According to RPBE, ScIn$_2$AlO$_6$ in R3, No. 146 (under uniaxial strain of +1% in the [0001] direction) (remark: doubtful) has a hole mass (harmonic mean over directions) of 2.328 m_e.